When rhombohedral InMg₂MoO₆ (space group R3, No. 146) (biaxially strained by +2% in the (0001) plane) is calculated with HSE06, the largest local spin magnetic moment μ_spin is 0.874 Bohr magnetons, the strain-induced change in total energy is 8.815 meV/atom and the average in-plane normal stress (+ tensile, − compressive) is 6.624 GPa.

When Co2Al2Cu3 (space group I4mm) is calculated with r²SCAN, the largest local spin magnetic moment μ_spin is 1.851 Bohr magnetons.

When Gd3Ni2Au (space group Pnma) is calculated with PBE+U, the largest local spin magnetic moment μ_spin is 6.990 Bohr magnetons.

We ran HISS on rhombohedral Cr₂InO₆Ta (space group R3, No. 146) (remark: doubtful: differences from other cells or methods may come from unequal k-meshes, smearings or other settings) and found that its largest local spin magnetic moment μ_spin is 3.968 Bohr magnetons.

When cubic AlCrHfRu (space group F4̄3m, No. 216) (biaxially strained by +2.4% in the (111) plane) is calculated with r2SCAN+SOC, the largest local spin magnetic moment μ_spin is 3.294 Bohr magnetons and the largest magnitude of the atomic orbital moment μL is 0.031 Bohr magnetons.

We ran TASK on rhombohedral C₆H₁₈Cr₂N₁₂ (space group R3̄, No. 148) and found that its largest local spin magnetic moment μ_spin is 3.186 Bohr magnetons.

When A-type Gd₂O₃ (biaxially strained by +1% in the (101̄0) plane) is calculated with optB86b-vdW+U+SOC, the largest local spin magnetic moment μ_spin is 6.801 Bohr magnetons and the largest magnitude of the atomic orbital moment μL is 0.008 Bohr magnetons.

When trigonal CrMo₂O₈ (space group P3̄m1, No. 164) is calculated with HSE12s, the largest local spin magnetic moment μ_spin is 2.314 Bohr magnetons.